Q: What does r2SCAN+rVV10 give for Na(110) on top of Lu2WO6(001)?
A: The shortest interatomic distance across the interface is 2.25 Å and the dipole-induced potential shift at the interface is -0.873 eV.

Q: What does r2SCAN+rVV10 give for MgBe2N2(0001) on top of tetragonal HfO2(001)?
A: The separation work is 1.11 J m-2, the shortest interatomic distance across the interface is 1.61 Å and the dipole-induced potential shift at the interface is -0.659 eV.